Within optB88-vdW, an Au-for-Cd substitution (site 1 of 2) in monoclinic CdHg2Te3 (Pm) (1 in 4) (remark: doubtful: it includes the strain energy of another functional's geometry) is found to have a substitution energy E_sub of 1.16 eV. Within r2SCAN, Sn substituting for Ga (next to 8 Ga and 4 La) in LaScGa6 (P4/mmm) (1 in 24) is found to have a substitution energy E_sub of 0.09 eV. Within r2SCAN, a Mo-for-Ti substitution (14-fold site) in trigonal Ti10Sn7 (P-31m) (1 in 20) is found to have a substitution energy E_sub of 0.75 eV. Within LDA, Y substituting for Mg in MgAl2O4 spinel (Fd-3m) (1 in 8) is found to have a substitution energy E_sub of 2.08 eV. A B-for-Zn substitution in cubic zinc(II) sulfide (1 in 27) was studied in r2SCAN+D3(BJ)-ATM (remark: doubtful), where its substitution energy E_sub equals 3.90 eV. Within LDA, Bi substituting for Se (site 3 of 7) in Cd5Zn2Se7 (R3m) (1 in 21) (remark: doubtful: it includes the strain energy of another functional's geometry) is found to have a substitution energy E_sub of 2.39 eV. Within MACE-MPA-0 (machine-learned potential), Cr substituting for Mn in theta-MnN (I4/mmm) (1 in 16) (remark: doubtful) is found to have a substitution energy E_sub of 0.01 eV. An I-for-S substitution (site 2 of 3) in trigonal Pb6S5Se (P-3m1) (1 in 15) was studied in HSE06 (remark: doubtful: it includes the strain energy of another functional's geometry), where its substitution energy E_sub equals 0.83 eV. Within PBEsol, La substituting for Ca in CaPdCuZn (R3m) (1 in 8) is found to have a substitution energy E_sub of -0.36 eV. A Li-for-Sn substitution in monoclinic SnTiNb2S8 (C2) (1 in 4) was studied in HSE06+D3(BJ), where its substitution energy E_sub equals -1.65 eV. A Pb-for-Na substitution in monoclinic CsKNa2Te2 (C2/m) (1 in 8) was studied in r2SCAN, where its substitution energy E_sub equals 2.01 eV. An As-for-Si substitution in monoclinic Y4SiPTe2 (P2/m) (1 in 4) was studied in SevenNet-l3i5 (machine-learned potential), where its substitution energy E_sub equals -1.43 eV. Within AM05, a Cd-for-Mg substitution in tetragonal MgPt5As (P4/mmm) (1 in 4) (remark: doubtful: it includes the strain energy of another functional's geometry) is found to have a substitution energy E_sub of 1.65 eV. An As-for-Te substitution (next to 1 Ti and 2 Zr) in a sheet of ordered Zr0.75Ti0.25Te2 (1 in 24) was studied in PBEsol (remark: doubtful), where its substitution energy E_sub equals 0.76 eV. Within PBEsol, a Mo-for-Ta substitution in cubic TiTaNbRh (F-43m) (1 in 8) is found to have a substitution energy E_sub of 0.27 eV. Within r2SCAN+D3(BJ), a Pd-for-Ag substitution (site 1 of 3) in rhombohedral Ag5Cu2 (R-3m) (1 in 20) is found to have a substitution energy E_sub of -0.39 eV. Within optB88-vdW, Sn substituting for In (next to 4 In and 8 Ti) in Ti5In3 (Cmmm) (1 in 12) (remark: doubtful: it includes the strain energy of another functional's geometry) is found to have a substitution energy E_sub of -0.19 eV. An As-for-N substitution in orthorhombic ZnGaNO (Pca21) (1 in 8) was studied in HSE06, where its substitution energy E_sub equals 2.25 eV. An Au-for-Rh substitution (site 1 of 3) in monoclinic Sc2Ir3Rh3B4 (P2/m) (1 in 6) was studied in AM05 (remark: doubtful: it includes the strain energy of another functional's geometry), where its substitution energy E_sub equals 1.65 eV. Within PBEsol, a Cu-for-Al substitution in rhombohedral Mo3Co3Al2 (R32) (1 in 8) is found to have a substitution energy E_sub of 1.01 eV. A C-for-O substitution (site 4 of 4) in andalusite (Al2SiO5) (1 in 20) was studied in PBEsol, where its substitution energy E_sub equals 8.97 eV. Ga substituting for Zn (site 1 of 5) in MgZn5SeTe5 (P1) (1 in 10) was studied in PBEsol, where its substitution energy E_sub equals 1.02 eV. A S-for-Se substitution (4-fold site) in tetragonal disodium tetraselenide (I-42d) (1 in 32) was studied in vdW-DF3-opt2 (remark: doubtful: it includes the strain energy of another functional's geometry), where its substitution energy E_sub equals -0.20 eV. Within TM, an As-for-Te substitution in trigonal Hf3S3Se2Te (P3m1) (1 in 4) (remark: doubtful: it includes the strain energy of another functional's geometry) is found to have a substitution energy E_sub of 0.91 eV. A Cu-for-Ir substitution in tetragonal IrPt (P4/nmm) (1 in 16) was studied in r2SCAN+SOC, where its substitution energy E_sub equals -0.06 eV. Within r2SCAN, Ba substituting for Cs in CsPbAs (Cm) (1 in 12) is found to have a substitution energy E_sub of -0.36 eV. Within r2SCAN+D4, a Cu-for-Ag substitution in trigonal silver fulminate (AgNCO) (1 in 6) (remark: doubtful: it includes the strain energy of another functional's geometry) is found to have a substitution energy E_sub of -0.26 eV. Within MACE-MPA-0 (machine-learned potential), a Zr-for-Sc substitution in orthorhombic NaScP2S6 (Fdd2) (1 in 4) is found to have a substitution energy E_sub of 0.49 eV. A Se-for-O substitution in tetragonal La2Sc4Ge3O2 (I4/mmm) (1 in 6) was studied in PBEsol (remark: doubtful: it relaxed to a cell whose proportions differ from the given one's by over 8%), where its substitution energy E_sub equals 4.84 eV. Within PBEsol, an As-for-Sn substitution (site 2 of 2) in trigonal Ca9Sn3O2 (P-3m1) (1 in 6) is found to have a substitution energy E_sub of 0.10 eV. Within PBEsol, a Cd-for-Ag substitution in cubic CaPt4Ag (F-43m) (1 in 8) is found to have a substitution energy E_sub of -0.62 eV. Within HSE06, Pb substituting for Ga in YGaAl2N4 (Pm) (1 in 4) is found to have a substitution energy E_sub of 4.17 eV.